First-principles data

substitutional Hf at a site 3.6 Å below the Cu(100) surface
functional: RPBE on rescaled rev-vdW-DF2 geometries
remark: the same calculation in rev-vdW-DF2 missed its lab check on pure metals
ΔE_sub (Hf from Hf(s), Cu to Cu(s)): 0.23 eV
impurity segregation energy, E(this site) − E(same site type 5.4 Å deep): 0.08 eV

In-substituted Rh(111) (one host atom replaced in the top layer)
functional: r2SCAN+rVV10 on rescaled rev-vdW-DF2 geometries
remark: the same calculation in rev-vdW-DF2 missed its lab check on pure metals; the slab may have a lower magnetic state
E_form(In_Rh) with respect to InH3(g) − 3/2 H2(g) and solid Rh: -3.83 eV
impurity segregation energy, E(this site) − E(same site type 4.3 Å deep): -1.55 eV

one Ge-for-Si substitution 0.5 Å deep in tetragonal MoSi2(112) with Si termination
functional: r2SCAN+rVV10 on rescaled rev-vdW-DF2 geometries
remark: the same calculation in rev-vdW-DF2 missed its lab check on pure metals
ΔE_sub (Ge from Ge(s), Si to Si(s)): 0.08 eV
impurity segregation energy, E(this site) − E(same site type 4.4 Å deep): -0.52 eV

As-substituted W(100) (one host atom replaced in the top layer)
functional: r2SCAN+rVV10 on rescaled rev-vdW-DF2 geometries
remark: the same calculation in rev-vdW-DF2 missed its lab check on pure metals; metastable, as the impurity lies lower away from the site
E_form(As_W) with respect to AsH3(g) − 3/2 H2(g) and solid W: -2.61 eV
impurity segregation energy, E(this site) − E(same site type 4.6 Å deep): -4.23 eV

single Pt_Ru defect on a site 0.8 Å under the stepped (10-15) surface of Ru
functional: r2SCAN+rVV10 on rescaled rev-vdW-DF2 geometries
remark: the same calculation in rev-vdW-DF2 missed its lab check on pure metals
ΔE_sub (Pt from Pt(s), Ru to Ru(s)): -0.55 eV
impurity segregation energy, E(this site) − E(same site type 3.9 Å deep): -0.51 eV

Si-terminated ZrSi2(021) with one Zr atom 4.3 Å below the surface replaced by Cu, axes c < a < b, Cu relaxes off the site
functional: RPBE on rescaled rev-vdW-DF2 geometries
remark: the same calculation in rev-vdW-DF2 missed its lab check on pure metals
ΔE_sub (Cu from Cu(s), Zr to Zr(s)): 3.98 eV
impurity segregation energy, E(this site) − E(same site type 4.6 Å deep): 0.24 eV

one C atom filling a single Ni vacancy 2.1 Å beneath the Al/Ni-terminated (110) facet of NiAl, C does not stay on-site when relaxed
functional: r2SCAN+rVV10 on rescaled rev-vdW-DF2 geometries
remark: the same calculation in rev-vdW-DF2 missed its lab check on pure metals; metastable, as the impurity lies over 1 eV lower away from the site
substitution energy with C referenced to gas-phase CH4 minus 2 H2 and Ni to ferromagnetic bulk Ni: 4.88 eV
impurity segregation energy, E(this site) − E(same site type 4.2 Å deep): -0.09 eV

one germanium atom incorporated on the nickel sublattice of NiSi at 1.7 Å below the Ni/Si-terminated (111) face, unit cell with b < a < c
functional: RPBE on rescaled rev-vdW-DF2 geometries
remark: the same calculation in rev-vdW-DF2 missed its lab check on pure metals; metastable, as the impurity lies over 1 eV lower away from the site
substitution energy of Ge for Ni relative to solid Ge and ferromagnetic bulk Ni: 2.33 eV
impurity segregation energy, E(this site) − E(same site type 4.0 Å deep): -0.54 eV

Si/Ti-terminated (131) surface of C54-type TiSi2 containing one F-on-Ti point defect 2.8 Å deep, shortest axis a, longest axis c, fluorine relaxes out of the lattice site
functional: RPBE on rescaled rev-vdW-DF2 geometries
remark: the same calculation in rev-vdW-DF2 missed its lab check on pure metals; a host atom moved far off its site
E_sub (F from HF(g) − ½H2(g), Ti to Ti(s)): 4.16 eV

Si-terminated NbSi2(10-12) with one Nb atom 3.3 Å below the surface replaced by As
functional: rev-vdW-DF2
remark: this method missed its lab check on pure metals; metastable, as a structure with a displaced host atom lies lower
E_form(As_Nb) with respect to AsH3(g) − 3/2 H2(g) and solid Nb: 3.03 eV

substitutional Ru on the Hf site in amorphous Hf41Si11N48, mean across local environments, one per site
functional: RPBE on r2SCAN geometries
remark: not checked against measurements; a learned potential made the glass
substitutional energy with respect to bulk ruthenium and bulk hafnium: 3.28 eV

one bromine atom incorporated on the aluminum sublattice of CoAl at 2.1 Å below the Al/Co-terminated (110) face
functional: BEEF-vdW on rescaled rev-vdW-DF2 geometries
remark: the same calculation in rev-vdW-DF2 missed its lab check on pure metals
E_sub (Br from HBr(g) − ½H2(g), Al to Al(s)): 5.00 eV
impurity segregation energy, E(this site) − E(same site type 4.1 Å deep): -0.75 eV